First-principles data

| Formula | Space group | Case | Method | Remark | Result |
|---|---|---|---|---|---|
| monoclinic hafnium(IV) oxide | - | substitutional selenium on the oxygen site, O site type: 4 × Hf at mean 2.20 Å, spin polarization 1 μB at q = +5 and 0 μB at q = +4 | DFT (r2SCAN) | it has rearranged away from the named sites; one charge is never the lowest (negative U); an unsure charge correction; one charge would lose its carrier to a band; from an extrapolated curve; such values missed their lab check | E(q = +5, R_eq of q = +4) − E(q = +5, R_eq of q = +5) 0.61 eV; Huang–Rhys S of the final charge state +5 after a vertical transition at the geometry of charge state +4 17 |
| bare C54-TiSi2(001) | - | reaction Ru(cymene)(chd) → Ru(cymene)* + chd* (with further changes of bonds; Ru(cymene)(chd) = (1,3-cyclohexadiene)(p-cymene)ruthenium), 1.57 nm² cell | RPBE//r2SCAN+rVV10 | not checked against measurements; the slab has a lower form | reaction energy with the products still adsorbed, referenced to the separated reactants -1.15 eV |
| adsorbed NH2 on bare Pd(111) | - | adsorbed without dissociation, 0.95/nm² | RPBE | the same calculation in r2SCAN+rVV10 missed its lab check | adsorption energy (negative if bound) -2.01 eV |
| wurtzite GaN doped with 41.7% Sc on the cation sites | - | (0001) thin film, +1% epitaxial strain, one Ga28Sc20N48 SQS supercell, lowest unconstrained path found for ferroelectric switching of 48 f.u. | DFT (LDA) | not checked against measurements | ferroelectric switching barrier 68.1 meV per formula unit |
| rutile TiO2 with 1 Al for Ti and 1 F for O in 8 formula units | - | lowest arrangement found, (001) film at +2% biaxial strain, space group Cm | DD-PBE0 on r2SCAN+rVV10 geometries | not checked against measurements | theoretical bandgap energy 3.5 eV |
| Ru(cymene)(tmm) adsorbed on Ru(0001) precovered with 7.5 O per nm² | - | 1.59 nm² cell, cymene: p-cymene, tmm: trimethylenemethane | rev-vdW-DF2 | - | d(C_ads–Ru_surf), shortest 2.22 Å; r_max(Ru–C), adsorbate-internal bonds 2.34 Å; length of the longest C-C bond within the adsorbed species 1.54 Å |
| BPd2 | Pnnm | monocrystalline, zero surface specularity, mean over crystallographic orientations | r2SCAN+SOC + a Boltzmann size-effect model | not checked against measurements; its bulk resistivity comes from a calculation that missed its lab check | thin-film resistivity at 295 K and 5 nm thickness 28.5 μΩ-cm; thin-film resistivity at 295 K and 10 nm thickness 21.3 μΩ-cm; thin-film resistivity at 295 K and 20 nm thickness 17.4 μΩ-cm; thin-film resistivity at 295 K and 50 nm thickness 15.1 μΩ-cm |
| SiO_ads → O_ads + Si_ads on the (111) surface of molybdenum | - | - | RPBE//rev-vdW-DF2 | - | barrier height from the adsorbed reactant to the transition state 0.51 eV; E_TS − E(gas-phase reactant) -3.13 eV |
| amorphous In-Ga-Zn oxide (In:Ga:Zn = 1:4:1) | - | O atom (bonded to 2 Ga and 1 Zn; 2.83 Å from the defect) at an O vacancy holding two H (charge +2; as one H on metal and a hydroxyl; the missing O was bonded to 3 Ga; nearest metals Ga at 1.8 Å, Ga at 2.4 Å, Ga at 2.8 Å, Ga at 2.9 Å and Ga at 3.1 Å) | HSE06 on r2SCAN geometries | such values missed their lab check; a learned potential made the glass | ¹⁷O NMR quadrupolar coupling parameter C_Q 5.19 MHz |
| bare amorphous InGaZnO4 | - | surface Zn atom (bonded to 3 O, and to C of the adsorbate; 1.5 Å below the adsorbate-free surface's top heavy atom) beside intact adsorbed MgCp2, coverage 0.86 per nm² | r2SCAN ΔSCF on r2SCAN+rVV10 geometries | its lab check passed, but had no case like this; one small patch, and a learned potential made the glass; partly dissociated, with a bond stretched by over 18%; its calibration, in a metal, may not carry over; at best metastable, as a reacted form is lower | Zn 2p3/2 core-electron binding energy (CEBE) from the adsorbate-free substrate's vacuum level on a scale anchored to one measured line 1027.38 eV |
| Ni3Sn | Pmmn | in the setting with a < b | DFT-PBEsol | not checked against measurements | dimensionless electron–phonon coupling λ_el-ph 0.133; λ_tr along the a axis 0.136; transport e-ph coupling strength in the b direction, λ_tr,b 0.133; λ_tr,c 0.136; Allen-Dynes logarithmic average phonon frequency 18.2 meV |
| pseudomorphic Co film on Ni(111) | - | - | DFT-PBEsol | the same calculation in r2SCAN+rVV10 missed its lab check on wetting | per-atom energy of deposited monolayer 1 relative to the unstrained bulk metal (negative if the film wets the substrate) 0.11 eV; formation energy per atom of monolayer 2 relative to the unstrained bulk metal -0.07 eV; energy per unit area to cover the bare substrate with one monolayer taken from the bulk metal 0.33 J/m2; binding energy per atom of the first monolayer relative to free atoms (positive = bound) 5.71 eV; energy per film atom to move the first monolayer from on top of the substrate to just below its top layer -0.15 eV |